First-principles data

At the r²SCAN+U and HSE06 level, Na<sub>3</sub>CoCO<sub>7</sub>P (P2<sub>1</sub>) shows a frequency of the most intense IR-active phonon of 1538 cm⁻¹, an IR intensity of the most intense mode of 1171 km/mol, an IR intensity summed over all modes of 6986 km/mol and a largest ω<sub>LO</sub> among the polar modes of 1594 cm⁻¹.
According to DFT (r2SCAN), Sr2IrPt3Al4 (P-4m2) has a highest phonon energy ħω_max of 44 meV.
At the DFT (r2SCAN) level, TiCa<sub>2</sub>O<sub>4</sub> (I4/mmm) shows a distance to the convex hull of 43 meV/atom, a cohesive energy of the solid of 6.23 eV atom⁻¹ and a density ρ of 3.68 g/cm3.
At the DFT (r2SCAN) level, Na5Eu4Si4O16F (I-4) shows an isochoric specific heat capacity (298 K) of 0.507 kJ/(kg K).
According to r²SCAN+U and HSE06, FeW<sub>3</sub>P<sub>6</sub>O<sub>24</sub> (P1) has a static k value of 10.
According to HSE06+SOC, holes in TeO2 (Pmc21) has a Seebeck coefficient S at T = 300 K and doping concentration 1e+18 cm⁻³ of 590 μV/K, a Seebeck coefficient S at T = 300 K and doping concentration 1e+19 cm⁻³ of 392 μV/K, a Seebeck coefficient S at T = 300 K and doping concentration 1e+20 cm⁻³ of 202 μV/K and a Seebeck coefficient S at T = 300 K and doping concentration 1e+21 cm⁻³ of 62 μV/K.
According to r²SCAN+U, CrCl<sub>2</sub> (Pnnm) (at 300 kelvin) has a cubic anharmonic force as a percentage of the harmonic force at classical thermal displacements of 22, a four-phonon scattering as a percentage of all scattering of heat-carrying phonons of 35 and a percentage of κ<sub>lat</sub> carried by phonon coherences of 6.
At the r²SCAN+rVV10 level, Cd<sub>4</sub>TeSe<sub>2</sub>S (I-42m) shows a 298 K rms displacement ⟨u_c²⟩^(1/2) of sulfur atoms of 0.121 Å and a root-mean-square displacement of sulfur perpendicular to the c axis at 298 K of 0.126 Å.
At the r²SCAN+rVV10 level, Zn<sub>2</sub>Cd<sub>2</sub>Te<sub>3</sub>Se (C2) (at 300 kelvin) shows an a-axis phonon thermal conductivity κ<sub>ph</sub> of 4.4 W/mK, a b-direction phonon thermal conductivity k<sub>ph</sub> of 4.7 W/mK and a LTC along the c-axis of 4.7 W/mK.
According to r²SCAN+rVV10, Ga4BiAs3 (Amm2) (remark: may be too low, without LO-TO splitting) has a highest phonon frequency ω<sub>max</sub> of 267 cm⁻¹.
According to DFT (r2SCAN), Zn<sub>4</sub>Se<sub>3</sub>S (P-43m) has a largest longitudinal piezoelectric stress constant of 0.03 C/m2, a largest longitudinal piezoelectric charge coefficient of 0.4 pC/N, a max. shear d coefficient of 0.6 pC/N, an absolute value of the hydrostatic piezoelectric modulus d<sub>h</sub> of 0.0 pC/N, an effective g<sub>33</sub> along the optimum direction of 4.5 mV m/N and a largest squared thickness coupling factor of 0.0 %.
At the hybrid DFT (HSE06) level, NaMg<sub>2</sub>(SO<sub>3</sub>)<sub>2</sub>(OH)·H<sub>2</sub>O (P-1) shows an electronic dielectric constant of 2.48, a n of 1.57, a refractive index anisotropy (Δn) of 0.073, a reflectivity below the band gap of 0.050 and an optical polarizability of 13.6 Å³ per formula unit.
According to r²SCAN+U, SnFeCo<sub>2</sub>O<sub>6</sub> (R3) has a per-axis rms displacement of Co atoms from equilibrium at 0 K of 0.036 Å, a per-axis rms displacement of Fe atoms from equilibrium at 0 K of 0.038 Å, a per-axis rms displacement of Sn atoms from equilibrium at 0 K of 0.030 Å and a per-axis rms displacement of O atoms from equilibrium at 0 K of 0.051 Å.
According to r²SCAN+rVV10, BeCdTe<sub>2</sub> (Pmc2<sub>1</sub>) (at 300 kelvin) has a cubic anharmonic force as a percentage of the harmonic force at classical thermal displacements of 21, a four-phonon scattering as a percentage of all scattering of heat-carrying phonons of 13 and a percentage of κ<sub>lat</sub> carried by phonon coherences of 1.
According to r²SCAN+rVV10 and r²SCAN, In5As3S3 (Pmm2) has an average energy of the polar longitudinal-optic modes of 22 meV.
At the r²SCAN+rVV10 level, HfBa<sub>2</sub>Se<sub>2</sub>S<sub>2</sub> (I4/mmm) shows a 298 K rms displacement ⟨u_c²⟩^(1/2) of barium atoms of 0.095 Å, a root-mean-square displacement of barium perpendicular to the c axis at 298 K of 0.115 Å, a 298 K rms displacement ⟨u_c²⟩^(1/2) of hafnium atoms of 0.100 Å, a root-mean-square displacement of hafnium perpendicular to the c axis at 298 K of 0.073 Å, a 298 K rms displacement ⟨u_c²⟩^(1/2) of selenium atoms of 0.082 Å and a root-mean-square displacement of selenium perpendicular to the c axis at 298 K of 0.124 Å.